Ca4MgTe5 in R-3m, neutral tellurium vacancy (VTe) (site 1 of 3), 30-atom cell, from the pure elements by PET-MAD-S 1.6 (machine-learned potential) -> defect formation energy 4.37 eV
Ti2CF2, neutral fluorine vacancy (VF) in a sheet, 45-atom cell, from the pure elements by PBEsol -> defect formation energy 5.43 eV
Y3CuGa2Al3 (10-10) surface in P-62m, 6.0 Å film by HSE06 -> computed band gap 0.00 eV
V3Cu2 in I4/mmm, (001) surface, 20.6 Å film by r2SCAN -> surface energy 2.30 J/m2
Hf3Ge2 in P4/mbm, gold-on-germanium substitution (AuGe), 1 in 12 by PBEsol -> substitution energy 1.16 eV
In5NP2Sb2 in R3m by rev-vdW-DF2 -> density of states within about 0.2 eV of the Fermi level 0.120 states/eV per atom
Pb2CdTe3 in Immm, (001) surface, 19.9 Å film by r2SCAN+rVV10 -> electron affinity 4.21 eV
CsMoTeO6 (11-20) surface in P312, 10.7 Å film by PBEsol -> electron affinity 4.67 eV
La3BiSe2 in P-3m1 by SevenNet-l3i5 (machine-learned potential) -> lowest optical phonon at the zone centre (negative if imaginary) 64.08 cm⁻¹
tetragonal BaO2, hafnium-on-barium substitution (HfBa), 1 in 16 by AM05 (remark: doubtful: the cells may differ in a second way, such as a distortion that only some of them made, so their differences needn't come from the stated change) -> computed widest gap near the Fermi level 1.613 eV, computed gap between filled and empty levels 0.600 eV
Mo4Al3 in I4/mmm, tungsten-on-molybdenum substitution (WMo) (next to 6 Al and 8 Mo), 1 in 20 by r2SCAN -> density of states within about 0.4 eV of the Fermi level 0.491 states/eV per atom
ScFe2Al4 in I4/mmm, Tl substituting for Al, 1 in 16 by PBEsol -> density of states within about 0.4 eV of the Fermi level 0.623 states/eV per atom, spin polarisation near the Fermi level -8.00 %, net spin moment of the cell 12.36 μB, largest spin moment on one atom 1.657 μB
Hf6AlAs2 in P-62m by SevenNet-l3i5 (machine-learned potential) -> volume 19.8 Å³/atom
Y4SiGeTe2 in P2/m, As substituting for Te (site 1 of 2), 1 in 8 by r2SCAN -> substitution energy 0.72 eV
RbNiBr3 in P63/mmc, (10-10) surface, 18.8 Å film by HSE06 (remark: not the ground state) -> net moment 0.40 μB/atom
Ga2Al2N3As in Cm, neutral As-on-Ga antisite (site 3 of 4), 32-atom cell by r2SCAN -> density of states within about 0.4 eV of the Fermi level 0.052 states/eV per atom
Ca3Bi3As2PS3 in Cm by r2SCAN -> shear modulus (Hill average) 34.27 GPa, Young's modulus (Hill average) 84.87 GPa, Poisson's ratio (Hill average) 0.238, longitudinal speed of sound in a polycrystal 4.241 km/s, transverse speed of sound in a polycrystal 2.486 km/s, elastic Debye temperature 278.6 K
Si5GeSn4 in I-4m2, phosphorus-on-silicon substitution (PSi) (site 3 of 3), 1 in 15 by PET-MAD-S 1.6 (machine-learned potential) -> substitution energy 0.02 eV
Ga7AlAs8 in Fmm2, zinc-on-gallium substitution (ZnGa) (site 2 of 3), 1 in 14 by PET-OMAD-S (machine-learned potential) -> substitution energy 0.51 eV
Mg2SiO4 in P-3m1, Sn substituting for Si, 1 in 6 by PBEsol -> substitution energy 4.91 eV
Zr3CoPtNiAl3 in P3, neutral zirconium antisite on the aluminum site (ZrAl), 27-atom cell, from the pure elements by r2SCAN+rVV10 -> defect formation energy 1.70 eV
BeHg5Te6 in Cm, (010) surface, 20.2 Å film by BLYP -> ionization energy 4.64 eV
SiO2 in I-42d, gallium-on-silicon substitution (GaSi), 1 in 16 by r2SCAN+rVV10 -> computed widest gap near the Fermi level 6.109 eV, computed gap between filled and empty levels 0.000 eV; vs lab value: undoped SiO2 (hexagonal, P3121): band gap = 8.9 eV (direct)
Y3Au2Ga (110) surface in P4/mmm, 10.0 Å film by r2SCAN+SOC -> density of states within about 0.2 eV of the Fermi level 0.609 states/eV per atom